Computed values

Within DFT (r2SCAN), LaMgAl in P6₃mc is found to have an interband ε2 (0.5 eV) of 42, an interband ε2 (0.75 eV) of 51, an interband ε2 (1 eV) of 42, an interband ε2 (1.25 eV) of 25, an interband ε2 (1.5 eV) of 22 and an interband ε2 (2 eV) of 21. YPt₂ZnAl in I4̄m2 was studied in DFT (r2SCAN), where its interband ε2 (0.5 eV) equals 64, its interband ε2 (0.75 eV) equals 51, its interband ε2 (1 eV) equals 37, its interband ε2 (1.25 eV) equals 31, its interband ε2 (1.5 eV) equals 16 and its interband ε2 (2 eV) equals 10. Within DFT (r2SCAN), Mg₂Pd₃Si in R3̄m is found to have an interband ε2 (0.5 eV) of 77, an interband ε2 (0.75 eV) of 62, an interband ε2 (1 eV) of 46, an interband ε2 (1.25 eV) of 34, an interband ε2 (1.5 eV) of 36 and an interband ε2 (2 eV) of 16. Within DFT (r2SCAN), Sr3Zn2In9 in Immm is found to have an interband ε2 (3 eV) of 13 and an interband ε2 (5 eV) of 3.4. Within DFT (r2SCAN), Cu₄AgSn in F4̄3m is found to have an interband ε2 (3 eV) of 11 and an interband ε2 (5 eV) of 5.3. Within DFT (r2SCAN), ScMgZr₂ in Pmm2 is found to have an interband ε2 (0.5 eV) of 74, an interband ε2 (0.75 eV) of 48, an interband ε2 (1 eV) of 40, an interband ε2 (1.25 eV) of 39, an interband ε2 (1.5 eV) of 35 and an interband ε2 (2 eV) of 18. Within DFT (r2SCAN), Mn₄Co₃Ru in Pmmm is found to have an interband ε2 (0.5 eV) of 103, an interband ε2 (0.75 eV) of 59, an interband ε2 (1 eV) of 35, an interband ε2 (1.25 eV) of 23, an interband ε2 (1.5 eV) of 17 and an interband ε2 (2 eV) of 16. Within DFT (r2SCAN), Sr6RhPt2 in P-31m is found to have an interband ε2 (0.5 eV) of 34, an interband ε2 (0.75 eV) of 33, an interband ε2 (1 eV) of 22, an interband ε2 (1.25 eV) of 18, an interband ε2 (1.5 eV) of 14 and an interband ε2 (2 eV) of 8.4. Within DFT (r2SCAN), Sc₂Pd₉Bi in P4/mmm is found to have an interband ε2 (0.5 eV) of 56, an interband ε2 (0.75 eV) of 48, an interband ε2 (1 eV) of 38, an interband ε2 (1.25 eV) of 26, an interband ε2 (1.5 eV) of 22 and an interband ε2 (2 eV) of 29. ScCdSn in Cmmm was studied in DFT (r2SCAN), where its interband ε2 (0.5 eV) equals 53, its interband ε2 (0.75 eV) equals 38, its interband ε2 (1 eV) equals 29, its interband ε2 (1.25 eV) equals 26, its interband ε2 (1.5 eV) equals 34 and its interband ε2 (2 eV) equals 25. PdAl₃ in P2₁/m was studied in DFT (r2SCAN), where its interband ε2 (0.5 eV) equals 64, its interband ε2 (0.75 eV) equals 63, its interband ε2 (1 eV) equals 57, its interband ε2 (1.25 eV) equals 48, its interband ε2 (1.5 eV) equals 36 and its interband ε2 (2 eV) equals 28. TaRu₅ in Cmmm was studied in DFT (r2SCAN), where its interband ε2 (0.5 eV) equals 127, its interband ε2 (0.75 eV) equals 99, its interband ε2 (1 eV) equals 71, its interband ε2 (1.25 eV) equals 50, its interband ε2 (1.5 eV) equals 47 and its interband ε2 (2 eV) equals 39. Within DFT (r2SCAN), CuMnS₂ in P4̄m2 is found to have an interband ε2 (0.5 eV) of 17, an interband ε2 (0.75 eV) of 4.5, an interband ε2 (1 eV) of 1.8, an interband ε2 (1.25 eV) of 0.90, an interband ε2 (1.5 eV) of 0.46 and an interband ε2 (2 eV) of 0.35. Within r²SCAN+U, BaPrMn2O6 in P4/mmm is found to have an interband ε2 (3 eV) of 0.96 and an interband ε2 (5 eV) of 4.9. RbUSeS in R3m was studied in r²SCAN+rVV10, where its interband ε2 (0.5 eV) equals 9.2, its interband ε2 (0.75 eV) equals 5.9, its interband ε2 (1 eV) equals 3.6, its interband ε2 (1.25 eV) equals 2.3, its interband ε2 (1.5 eV) equals 2.9 and its interband ε2 (2 eV) equals 1.1. Ti₃MoZn₂ in P4/mmm was studied in DFT (r2SCAN), where its interband ε2 (3 eV) equals 15 and its interband ε2 (5 eV) equals 8.4. Within DFT (r2SCAN), Ag₇Au₅ in C2/m is found to have an interband ε2 (0.5 eV) of 98, an interband ε2 (0.75 eV) of 35, an interband ε2 (1 eV) of 13, an interband ε2 (1.25 eV) of 6.3, an interband ε2 (1.5 eV) of 3.6 and an interband ε2 (2 eV) of 1.7. Within DFT (r2SCAN), CoRh₄Pt in P4/mmm is found to have an interband ε2 (0.5 eV) of 218, an interband ε2 (0.75 eV) of 105, an interband ε2 (1 eV) of 75, an interband ε2 (1.25 eV) of 55, an interband ε2 (1.5 eV) of 41 and an interband ε2 (2 eV) of 30. Within DFT (r2SCAN), Ti₃Mn₂Rh in P4/mmm is found to have an interband ε2 (0.5 eV) of 59, an interband ε2 (0.75 eV) of 44, an interband ε2 (1 eV) of 36, an interband ε2 (1.25 eV) of 34, an interband ε2 (1.5 eV) of 32 and an interband ε2 (2 eV) of 25. LaPtZnGa₂ in Imm2 was studied in DFT (r2SCAN), where its interband ε2 (3 eV) equals 11 and its interband ε2 (5 eV) equals 8.2. Within DFT (r2SCAN), V₆MnGa in Pm3̄ is found to have an interband ε2 (0.5 eV) of 107, an interband ε2 (0.75 eV) of 90, an interband ε2 (1 eV) of 69, an interband ε2 (1.25 eV) of 56, an interband ε2 (1.5 eV) of 44 and an interband ε2 (2 eV) of 29. LaFeGeN in P4/nmm was studied in DFT (r2SCAN), where its interband ε2 (3 eV) equals 11 and its interband ε2 (5 eV) equals 8.2. ScMg3Rh4 in R-3m was studied in DFT (r2SCAN), where its interband ε2 (0.5 eV) equals 36, its interband ε2 (0.75 eV) equals 40, its interband ε2 (1 eV) equals 21, its interband ε2 (1.25 eV) equals 13, its interband ε2 (1.5 eV) equals 11 and its interband ε2 (2 eV) equals 13. Within DFT (r2SCAN), Ba2ZnIn3 in Cm is found to have an interband ε2 (0.5 eV) of 19, an interband ε2 (0.75 eV) of 17, an interband ε2 (1 eV) of 20, an interband ε2 (1.25 eV) of 24, an interband ε2 (1.5 eV) of 26 and an interband ε2 (2 eV) of 23.